Calculated properties

Task: estimate the transition-state theory on RPBE//r2SCAN+rVV10 result for the reaction SiCl2(g) + H* → SiHCl2* (insertion in a surface bond) at a surface Si atom on hydrogen-passivated silicon (001) surface with 2×1 periodicity (A = 2.36 nm² per surface cell) (remark: not checked against measurements).
Answer: common logarithm of the barrier-crossing frequency per free site, in s⁻¹, from the gas at 1 Torr and 400 °C -4.7, common logarithm of the barrier-crossing frequency per free site, in s⁻¹, from the gas at 1 Torr and 600 °C -3.3, common logarithm of the barrier-crossing frequency per free site, in s⁻¹, from the gas at 1 Torr and 800 °C -2.3 and common logarithm of the barrier-crossing frequency per free site, in s⁻¹, from the gas at 1 Torr and 1000 °C -1.6

Q: What does transition-state theory on RPBE//r2SCAN+rVV10 give for the etch step (*O)3Si(OCH3) + H2O(g) → (*O)2Si(OCH3)(OH) + *OH (H2O breaking the Si-O back bond) on α-cristobalite SiO$_2$(101) surface with 4.9 single silanols/nm² (simulation cell of 1.63 nm²) (remark: r2SCAN+rVV10 missed its lab check on barriers)?
A: The log10 of the elementary-step rate per free surface site in s⁻¹ from the gas at p = 1 Torr and T = 25 °C is -24.9, the log10 of the elementary-step rate per free surface site in s⁻¹ from the gas at p = 1 Torr and T = 250 °C is -13.5, the log10 of the elementary-step rate per free surface site in s⁻¹ from the gas at p = 1 Torr and T = 600 °C is -7.3, the log₁₀ of the surface reaction rate constant k (s⁻¹) from the adsorbed state at 25 °C is -18.8, the log₁₀ of the surface reaction rate constant k (s⁻¹) from the adsorbed state at 250 °C is -5.5 and the log₁₀ of the surface reaction rate constant k (s⁻¹) from the adsorbed state at 600 °C is 1.6.